Computed values

- bare θ-TaN(0001), ending in Ta, surface Ta atom (bonded to 3 N, and to Cl and Mo of the adsorbate; level with the adsorbate-free surface's top heavy atom) beside reacted MoCl5 (split into Cl2Mo (on Ta) and 3 × Cl (on Ta)), adsorption density 1.12 nm⁻²: RPBE ΔSCF on r2SCAN+rVV10 geometries (remark: its lab check passed, but had no case like this; the surface is metastable, as it has a lower form; other products may be lower) core-level Ta 4f7/2 binding-energy shift (relative to the substrate's own line) -0.84 eV